adsorbed HF on clean NiAl(110), coverage 1.08 per nm², intact by r²SCAN+rVV10 -> E$_{def}$(surface) 0.02 eV, ΔE$_{def}$ of the adsorbate 0.03 eV, interaction energy of adsorbate and substrate frozen in their adsorbed geometries -0.32 eV, nonlocal vdW term of the adsorption energy -0.08 eV, zero-point vibrational energy difference upon adsorption 0.03 eV, harmonic wavenumber of the highest-frequency adsorbate mode 3436 1/cm
P substituting for Sc at the Σ3 (112)[1-10] symmetric tilt grain boundary in L12 Al3Sc, one solute atom per 1.64 nm² by PBEsol (remark: not checked against measurements; the cut leaves faces that lie above the crystal's plain ones) -> Rice-Wang change in cleavage work per impurity atom (negative when embrittling), impurity at its minimum-energy site on either cleaved surface -1.22 eV
reaction Ru(acac)* → Ru(CH3C(O)CHC(CH2)O)* + H* on Ru(0001), acac: acetylacetonate by optB88-vdW//rev-vdW-DF2 (remark: this method puts whole depositions too far uphill) -> reaction energy at infinite separation of the adsorbed species -0.56 eV
MeSO3H adsorbed on TiN(111), with a full layer of O in the places of the next N, and H on one O in three, coverage 1.08 per nm², reacted: split into CH3SO3 (unbound) and H (on O), 1 O-H bond opened by r²SCAN+rVV10 (remark: not checked against measurements; an idealized termination; other products may be lower) -> reactive adsorption energy E$_{ads}$ vs. gas-phase adsorbate (more negative = stronger binding) -1.20 eV
gas-phase reaction ZnH(NH2) → Zn + NH3 by ωB97M-V//PBE0-D3(BJ) (remark: not checked against measurements; spin-contaminated) -> enthalpy of activation, ΔH‡, at T = 298 K for one step 281.7 kJ/mol, one-step activation free energy at 298 K and 1 bar 281 kJ/mol, one-step activation free energy at 500 K and 1 bar 280 kJ/mol, one-step activation free energy at 700 K and 1 bar 280 kJ/mol
AuAl in #11, missing Au atom, cell with β = 92° by r²SCAN (remark: not checked against measurements; a lower path may exist) -> migration volume along b 2.0 Å3, Vineyard attempt frequency along b 9.1 THz, modulus of the imaginary phonon frequency at the saddle-point configuration, jump along [010] 1.5 THz
Si(100)-(2×1):H (one H on each dimer atom) after adsorbing 1.7 HF per nm², 1.18 nm² cell by r²SCAN+rVV10 (remark: a rebuilt layer, which a real surface needn't reach; from a provisional projection) -> ⟨ICOHP⟩ of H–Si bonds, added H bound to 1 Si -6.00 eV, mean H-Si bond order (ICOBI) for added H bonded to 1 Si 0.94
amorphous form of InGaZnO$_{4}$, O atom (neighbours Ga at 1.92 Å (which has 5 O), Zn at 1.97 Å (4 O), Zn at 2.06 Å (5 O), In at 2.18 Å (5 O)), defect-free, quenched sample 8 by LAK ΔSCF on r²SCAN geometries (remark: not checked against measurements; a learned potential made the glass) -> core-electron binding energy shift ΔCEBE of O 1s from the O mean in the defect-free film 0.06 eV
wurtzite AlN alloyed with Si at 8.33% of the metal sites and C at 8.33% of the non-metal sites, stress-free, one quasi-random Al44Si4C4N44 cell, single domain by r²SCAN+rVV10 (remark: not checked against measurements) -> elastic modulus C11 412 GPa, elastic modulus C12 139 GPa, elastic modulus C13 106 GPa, elastic modulus C33 383 GPa, elastic modulus C44 124 GPa
amorphous In-Ga-Zn oxide (In:Ga:Zn = 1:3:2), O atom (of a hydroxyl; neighbours Zn at 2.04 Å (which has 4 O), In at 2.19 Å (6 O), In at 2.33 Å (5 O); H at 0.986 Å; 0.99 Å from the defect) at interstitial H (charge -1; as a hydroxyl; nearest metals Zn at 2.5 Å, In at 2.7 Å, Ga at 2.8 Å, In at 2.8 Å and In at 3.0 Å) by r²SCAN ΔSCF (remark: a learned potential made the glass; metals trap two of the electrons, and in HSE06 such forms are almost never as stable as charge +1; includes a lasting rearrangement of the glass; without the cell's charged background, about 0.2 eV higher per unit of positive charge) -> core-electron binding energy shift ΔCEBE of O 1s from the O mean in the defect-free film 1.18 eV
w-Al$_{0.75}$Sc$_{0.25}$N:Lu with Lu at 4.17% of cation sites, stress-free, one quasi-random Al34Sc12Lu2N48 cell by PBEsol (remark: the same calculation in HSE06 missed its lab check) -> calculated bandgap (counting any defect levels) 3.38 eV
TiSi in #62, F in an interstitial position, most stable site, F next to 4 Ti and 4 Si, F taken from F2 gas by PBEsol on rescaled r²SCAN geometries (remark: not checked against measurements) -> E$_{sol}$ (no ZPE) -0.42 eV, ΔE$_{sol}$ (with r2SCAN ZPE correction) -0.39 eV